DFT results

LaSe<sub>2</sub> in Immm, orthorhombic by r²SCAN → average electronic part of the relative permittivity 6.541, static refractive index n(0) averaged over directions 2.558